HSE06 + one-dimensional multiphonon theory gives the complex formed by a substitutional tin impurity at the gallium site and hydrogen at an interstitial site in GaN (μ_tot(q = +1) = 1 μB, μ_tot(q = 0) = 0 μB, q = 0 in a metastable atomic configuration) (remark: one charge is never the lowest (negative U); near or past the s-wave limit, so it only shows fast capture; such values missed their lab check badly, and real capture can be far faster) a direct multiphonon capture cross-section at 300 K (electron capture at charge +1) of 4.3e-13 cm², a direct multiphonon capture cross-section at 150 K (electron capture at charge +1) of 7.3e-13 cm², a direct multiphonon capture cross-section at 450 K (electron capture at charge +1) of 3.2e-13 cm², a direct multiphonon capture coefficient at 300 K (electron capture at charge +1) of 1.1e-05 cm³/s and an activation energy of the capture cross-section near 300 K (electron capture at charge +1) of -0.02 eV.
r2SCAN predicts that an O atom (bonded to 2 In and 2 Ga; to 1 In, 1 Ga and 1 Zn without the defect; 2.94 Å from the defect) at an O vacancy with one H 3.4 Å away (charge -1; as H on metal; the missing O was bonded to 2 In, 1 Ga and 1 Zn; the metals nearest to the vacant site are In at 1.5 Å, In at 1.8 Å, In at 2.6 Å, In at 2.8 Å and Ga at 3.4 Å) in amorphous indium gallium zinc oxide with an atomic ratio of In:Ga:Zn = 2:3:1 (remark: such values missed their lab check; a learned potential made the glass; metals trap two of the electrons, and in HSE06 such forms are almost never as stable as charge +1) has a quadrupole coupling C_Q of ¹⁷O of 3.66 MHz and a field-gradient asymmetry η of 0.27.
rev-vdW-DF2 predicts that the dissociation of adsorbed CH3OH into adsorbed CH2OH and H on Ru(0001) with 1.3 preadsorbed Cp ligands per nm² (periodic surface cell of 1.59 square nanometres) (remark: this method missed its lab check on clean surfaces' barriers; the clean surface's cell may differ in width) has an energy of the transition state less that on the clean surface, both relative to the gas of 0.11 eV.
r2SCAN+rVV10 predicts that the reaction Y-O + HBr → Y-Br + H-O of one molecule with one Y-O bond in amorphous Y2O3 (at one 2.21 Å bond picked as typical, with the attacked Y bonded to 6 O, and the leaving O to 4 Y at angles of 100°, 104° and 123° to the bond, before the molecule comes) (remark: a learned potential made the glass) has a Bader charge of the attacked Y of 2.21 e and a Bader charge of the leaving O of -1.45 e.
RPBE//rev-vdW-DF2 predicts that CH2 on (CH3)3CN-precovered Mo(110) (2.9 (CH3)3CN/nm²) (periodic surface cell of 1.75 square nanometres) (remark: the same calculation in rev-vdW-DF2 missed its lab check on clean surfaces) has a formation energy (against CH4(g) and H2(g)) of 1.04 eV.
DD-RSH-CAM predicts that a substitutional strontium impurity at the aluminum site in ordered Ga0.875Al0.125As [#216] (alloy with an ordered atomic arrangement) (remark: may be too deep; this method missed its lab check on levels) has an emission width at 300 K (electron capture at charge 0) of 0.27 eV.
rev-vdW-DF2 predicts that RhCl adsorbed on Si-terminated MnP-type RhSi(011) (axes b < a < c) precovered with 3.8 Cl per nm² (1.58 nm² cell) (remark: this method missed its lab check on clean surfaces; an adsorbed state may be short-lived) has a change in adsorption energy from the clean surface (positive if weaker) of -0.02 eV.
rev-vdW-DF2 predicts that Si-terminated Mo5Si3(110) slab with adsorbed cyclo[CH(SiH3)CHCHCHCH] (remark: some starts fell apart, so it may be short-lived) has a longest C-C bond length within the adsorbate of 1.58 Å.
HSE06+D3(BJ)//r2SCAN+rVV10 gives a 2-atom Co cluster on bare bixbyite In2O3(111) (lowest form found, including any reaction with the surface) (remark: the same calculation in r2SCAN+rVV10 missed its lab check; it reacts with the surface, and a lower structure may well be missing) a binding energy per atom against isolated adatoms (positive if bound) of 0.05 eV and a binding energy per atom against free atoms (positive if bound) of 2.72 eV.
harmonic transition-state theory on rev-vdW-DF2 gives IrO(hfac)* → Ir(hfac)* + O* over Ir(100) (hfac: hexafluoroacetylacetonate) (remark: this method missed its lab check on barriers; the barrier may be far too high, as the path may not begin at the reactant's lowest pose) a log10 of the forward rate constant in s⁻¹ (200 °C) of 4.9, a log10 of the forward rate constant in s⁻¹ (300 °C) of 6.2, a log10 of the forward rate constant in s⁻¹ (400 °C) of 7.2 and a log10 of the backward rate constant in s⁻¹ (300 °C, per site at unit coverages) of 6.0.
r2SCAN+rVV10 gives AlN in the flat-layer P6_3/mmc-type hexagonal structure (planarity imposed), with Ca on 16.7% and Zr on 16.7% of cation sites (lattice-matched in plane to wurtzite (0001), biaxially strained by -2%, one SQS supercell (Al32Ca8Zr8N48)) (remark: not checked against measurements) an energy relative to the wurtzite film of 426.4 meV per formula unit.
LDA on r2SCAN+rVV10 geometries gives a freestanding (110) film of cubic-phase CeO2 (fluorite, space group Fm-3m) with a thickness of 8 cation layers (double-sided NH3 adsorption, 2 per side per 42 Å² cell) (remark: not checked against measurements; sensitive to the arrangement of H) a magnitude of the difference between its faces' vacuum levels of 0.01 eV.
transition-state theory on RPBE-D3(0) on r2SCAN+rVV10 geometries predicts that one Ar atom on free-standing graphene with a trivacancy (remark: not checked against measurements; assumes that the spin changes freely; rough, by a factor of ten or more; no tunnelling) has a log10 of the rate of crossing the barrier through the sheet in s⁻¹ (per opening, from the gas at 1 bar, 25 °C) of -86.0 and a log10 of the rate of crossing the barrier through the sheet in s⁻¹ (per opening, from the gas at 1 bar, 400 °C) of -35.0.
harmonic transition-state theory on rev-vdW-DF2 gives the reaction Ti(N(CH3)2)3(Cp)* → Ti(CH3NCH2)(N(CH3)2)2(Cp)* + H* on Si-terminated C54-TiSi2(111) precovered with 8.8 Cl per nm² (periodic surface cell of 1.82 square nanometres) (remark: this method missed its lab check on clean surfaces' barriers; the surface itself rearranges; counts from the reactant's rearranged layer; may include a further rebuilding of the surface; any barrier to entering the layer is left out; only an estimate, as no saddle converged; may be too fast, as any rise to the separated fragments isn't counted) a log10 of the reaction probability per collision from the gas (300 °C, if the layer doesn't block it) of -3.0.
PBEsol gives AlN in the flat-layer P6_3/mmc-type hexagonal structure (planarity imposed), with Be on 4.17% and Zr on 4.17% of cation sites (zero external stress, random alloy modelled by one Al44Be2Zr2N48 SQS) (remark: not checked against measurements) an energy relative to the wurtzite phase of 166.8 meV per formula unit.
RPBE predicts that diffusion of the interstitial C along the Σ11 (113)[1-10] symmetric tilt grain boundary in fluorite CoSi2 (remark: not checked against measurements) has a migration barrier (along [1-10]) of 0.99 eV and a migration barrier (along [33-2]) of 2.13 eV.
r2SCAN predicts that Au on Ti's site in rutile TiO2 [P42/mnm] (net spin 1 μB at charge 0 and 0 μB at charge -1, in a metastable form at charge 0 and -1) (remark: one charge is never the lowest (negative U); depends on the cell's size; the host also self-traps holes; a lower state was found; such barriers missed their lab check, and real ones can be far lower) has a classical capture barrier from the configuration-coordinate curves (hole capture at charge -1) of 0.05 eV and a Marcus capture barrier (hole capture at charge -1) of 0.06 eV.
RPBE at r2SCAN's lattice predicts that the complex formed by a substitutional nitrogen impurity at the phosphorus site and hydrogen at an interstitial site in GaP (charge 0, C3v symmetry, local vibrational mode: the 2nd highest of 4, a bend or wag of H across its bond to N, 2-fold degenerate) has a harmonic wavenumber (64-site cell, one k-point) of 917 cm-1.
r2SCAN predicts that Cu interstitial at the Ga core of the perfect 60° dislocation in GaAs [#216] (Burgers vector 1/2⟨110⟩, line along ⟨110⟩, glide plane (111), core structure: glide set, with a 5/7 ring and a single period, one defect per 16.0 Å of line) (remark: this method missed its lab check in Si; includes the potential of a charged line, which depends on the cell) has a binding energy to the dislocation (positive if they attract, Fermi level at mid-gap, charge -1 at the core and +1 in the bulk) of 0.60 eV and a binding energy to the dislocation (positive if they attract, charge +1) of 0.36 eV.
HSE06 gives the complex formed by a substitutional aluminum impurity at the silicon site and a substitutional vanadium impurity at the silicon site in 4H-SiC (4H polytype, charge -1, spin 1/2, on the hexagonal site of Si and the quasi-cubic site of Si, about Cs symmetry, nucleus: Si with 4 C at 1.85 to 1.90 Å, 3.11 Å from the atom with the most spin, mean of 2 alike) (remark: the isotropic part lacks core polarization) an isotropic ²⁹Si hyperfine coupling a of -22.7 MHz and an axial ²⁹Si hyperfine coupling b (A∥ = a + 2b) of -1.65 MHz.
HISS predicts that the Cl dopant at the O site of amorphous In-Zn-O with cation ratio In:Zn = 1:5 (averaged over sites) (remark: a learned potential made the glass; not checked against measurements; the sites that gave a value needn't be typical; some of the neutral vacancies are shallow in r2SCAN, and may ionise in a larger cell) has a Fermi level, counted upwards from the conduction band minimum, at which the ion takes two electrons and parts into a neutral O vacancy and a distant ion (charge +1) of 0.59 eV.
DD-PBE0 on HSE06 geometries predicts that the complex formed by a substitutional boron impurity at the aluminum site and a nitrogen self-interstitial in AlN (charge +1, spin 1, about Cs symmetry, nucleus: Al with 4 N at 1.87 to 1.90 Å, 4.2 Å from the atom with the most spin, mean of 2 alike) (remark: the ground state is unsure; the isotropic part lacks core polarization) has an isotropic ²⁷Al hyperfine coupling a of 6.94 MHz and an axial ²⁷Al hyperfine coupling b (A∥ = a + 2b) of 0.88 MHz.
r2SCAN+rVV10 gives the reaction Al-N + H2 → Al-H + H-N of one molecule with one Al-N bond in amorphous Al3O3N (at one 1.85 Å bond picked as typical, with the attacked Al bonded to 2 O and 2 N, and the leaving N to 4 Al at angles of 85°, 107° and 125° to the bond) (remark: a learned potential made the glass) a zero-point correction to the energy of the molecule beside the bond before it reacts (relative to the free gas and the empty glass) of 0.24 eV.
r2SCAN predicts that CdS [F-43m] (in tension along [111], other stresses relaxed) has a volume change (at 1% tensile strain) of 0.3 %, a volume change (at 2.5% tensile strain) of 0.9 %, a volume change (at 5% tensile strain) of 1.8 %, a volume change (at 7.5% tensile strain) of 2.8 %, a volume change (at 10% tensile strain) of 3.9 % and a volume change (at 12.5% tensile strain) of 5.3 %.